Calculated properties

Crystal	Symmetry	Functional	E$_{f}$ [eV/atom]
orthorhombic Co1 Fe1 Ni1 Pt1	Pmmm	PBEsol	-0.13